Simulation summary

We ran PBE+U on Cs2MnVF8 [P2/c, No. 13] and found that its total magnetic moment per atom is 0.5 μB per atom.

When YSc4GaN6 [P4mm, No. 99] is calculated with GGA-PBE (remark: doubtful: the gap is so narrow that the bands may be crossed or inverted), the calculated minimum direct band gap is 0.113 eV.

When MgC2 (magnesium dicarbide) [I4/mmm, No. 139] is calculated with HSE06@PBE, the calculated minimum direct band gap is 4.775 eV.

In the lab, KBr (rock salt, Fm-3m) at ambient pressure shows a band gap of 7.4 eV (mostly low-temperature values). When rock-salt potassium bromide [Fm-3m, No. 225] (external pressure of 2 GPa) is calculated with GW (G0W0@LDA), the calculated energy band gap is 7.2 eV.